CaMgSi2Al (space group I-4m2) / DFT-PBEsol / density of states N(E) averaged over approximately EF ± 0.2 eV: 0.375 states/eV per atom / GH: 21.69 GPa / Young's modulus (Voigt–Reuss–Hill average): 58.57 GPa / second-order elastic constant C11: 96.74 GPa / second-order elastic constant C12: 50.17 GPa / second-order elastic constant C13: 46.44 GPa
RuW4 (space group I4/m) / DFT-PBEsol / density of states N(E) averaged over approximately EF ± 0.2 eV: 0.847 states/eV per atom / GH: 133.2 GPa / Young's modulus (Voigt–Reuss–Hill average): 350.7 GPa / second-order elastic constant C11: 489.5 GPa / second-order elastic constant C12: 210.9 GPa / second-order elastic constant C13: 251.4 GPa
Zn2Nb (space group P6/mmm) / r²SCAN+rVV10 / density of states N(E) averaged over approximately EF ± 0.2 eV: 0.321 states/eV per atom / average electron speed at the Fermi level: 4.297 10⁵ m/s
HfTaSi2P2 (space group P4mm) / BEEF-vdW / density of states N(E) averaged over approximately EF ± 0.2 eV: 0.212 states/eV per atom
AgZr4Mg (space group P4/mmm), on the lattice of MgZr4Cu / DFT-PBEsol / density of states N(E) averaged over approximately EF ± 0.2 eV: 0.953 states/eV per atom / isotropically averaged Drude plasma energy: 3.658 eV / ωp (basal plane): 3.762 eV / ħω_p,c: 3.441 eV / ρ × λ (directional average): 13.98 10⁻¹⁶ Ω m² / basal-plane ρλ: 12.16 10⁻¹⁶ Ω m²
Al3V2 (space group P4/m), on the lattice of Ti2Al3 / DFT-PBEsol / density of states N(E) averaged over approximately EF ± 0.2 eV: 0.789 states/eV per atom
Al4YAg (space group Immm) / DFT-HSE06 / density of states N(E) averaged over approximately EF ± 0.2 eV: 0.352 states/eV per atom
Cu2GeSSe2 (space group Imm2) / DFT-PBEsol / density of states N(E) averaged over approximately EF ± 0.2 eV: 0.184 states/eV per atom / GH: 28.84 GPa / Young's modulus (Voigt–Reuss–Hill average): 76.66 GPa / Voigt-Reuss-Hill Poisson ratio ν_VRH: 0.329 / polycrystalline longitudinal sound velocity: 4.588 km/s / isotropic aggregate VS: 2.316 km/s
Hf3Te2 (space group I4/mmm), +4.5% uniaxial strain along [100] / DFT (LDA) / density of states N(E) averaged over approximately EF ± 0.2 eV: 0.499 states/eV per atom / ΔE vs. the undeformed cell: 14.09 meV atom⁻¹ / applied uniaxial stress (σ > 0 for tension): 4.681 GPa
Hf2C (space group P42/mnm) / SCAN / density of states N(E) averaged over approximately EF ± 0.2 eV: 0.537 states/eV per atom
AuPtLaZn (space group R3m) / HSE12s / density of states N(E) averaged over approximately EF ± 0.2 eV: 0.372 states/eV per atom / average electron speed at the Fermi level: 7.074 10⁵ m/s
CdPd2Ca2 (space group Immm) / DFT-PBEsol / density of states N(E) averaged over approximately EF ± 0.2 eV: 0.407 states/eV per atom / isotropically averaged Drude plasma energy: 5.104 eV / ρ × λ (directional average): 13.83 10⁻¹⁶ Ω m²